r2SCAN on HSE06 geometries run on AlN, Ti_Al–C_N complex, charge -1, spin 1/2, about Cs symmetry, nucleus: Al with 4 N at 1.85 to 1.90 Å, 3.14 Å from the atom with the most spin, mean of 2 alike (remark: the isotropic part lacks core polarization) finished: isotropic ²⁷Al hyperfine coupling a = 9.75 MHz, axial ²⁷Al hyperfine coupling b (A∥ = a + 2b) = 0.78 MHz
hybrid DFT (HSE06) run on alpha-Al2O3 [R-3c, No. 167], point defect Cr_Al, charge -2, spin 5/2, about C3 symmetry, nucleus: Al with 6 O at 1.78 to 2.02 Å, 3.01 Å from the atom with the most spin, mean of 3 alike (remark: the isotropic part lacks core polarization) finished: isotropic ²⁷Al hyperfine coupling a = 0.86 MHz, axial ²⁷Al hyperfine coupling b (A∥ = a + 2b) = 0.68 MHz